crystal	case	method	remark	result
a-SiO₂ slab carrying 1.4 free OH per nm² of surface	etch step (*O)3Si(OH) + HCl(g) → (*O)3SiCl + H2O(g) (HCl replacing OH), Si site, reactant r(Si-O) = 1.62, 1.63, 1.65, 1.66 Å, rupture of the 1.62 Å bond, A_cell = 1.45 nm²	r2SCAN+rVV10	this method missed its lab check on barriers; one patch of a glass that a learned potential made; one site of one small amorphous model; the surface is metastable, as it has a lower form	ΔE‡ relative to the adsorbed reactants 1.07 eV; E_TS (relative to separated reactants) 0.69 eV; energy barrier for the back reaction from the adsorbed product complex 0.77 eV
(111) surface of silicon with one H atop every top-layer Si atom	etch step (*Si)SiH2F + HCl(g) → *SiH + SiH2ClF(g) (HCl breaking the last Si-Si back bond), 1.15 nm² slab cell	ωB97M-V//r2SCAN+rVV10 with a CCSD(T) cluster correction	r2SCAN+rVV10 missed its lab check on barriers	intrinsic barrier from the adsorbed state 1.54 eV; E_TS relative to the separated reactants 1.32 eV; energy barrier of the back reaction from the adsorbed products 2.32 eV